First-principles data

## Al3Sc3N2O6 (C2/m)
PBEsol results
bulk modulus: 188 GPa

## LaSc3GaN5 (R3m)
PBEsol results
bulk modulus: 184 GPa

## Sn3Rh2Si (Fmm2)
TPSS results
remark: doubtful: it includes the strain energy of another functional's geometry
formation energy: -0.39 eV/atom

## GeSi13 (R3m)
PBEsol results
mean electron effective mass: 0.26 m_e

## GaMg2CuS4 (I-4)
r²SCAN results
remark: doubtful
hole mass (harmonic mean over directions): 1.013 m_e

## Pt10WMo (C2/m)
HSE06 results
density of states within about 0.4 eV of the Fermi level: 0.689 states/eV per atom
energy of mixing from WPt5 and MoPt5 in the Cmmm structure: -0.235 meV/atom

## SnIn2Au (I-4m2)
LDA results
volume: 22.2 Å³/atom

## chalcopyrite cadmium germanium phosphide (I-42d), uniaxial strain ∥ [001]: -0.5%
r²SCAN results
energy relative to the unstrained cell: 0.104 meV/atom
uniaxial stress, positive in tension: -0.294 GPa

## RbNaS (P-6m2)
HSE06 results
remark: doubtful: it includes the strain energy of another functional's geometry
formation energy: -1.04 eV/atom

## Pb3Ge2Se2Te3 (Imm2)
PET-MAD-S 1.6 (machine-learned potential) results
formation energy: -0.33 eV/atom

## Al2Ga2Cd3ZnCa2 (C2), strained +1.5% in shear between [001] and [010]
r²SCAN results
lowest optical phonon at the zone centre (negative if imaginary): 53.43 cm⁻¹

## Co4RhV (F-43m)
r²SCAN+rVV10 results
remark: doubtful
net magnetic moment: 0.99 μB/atom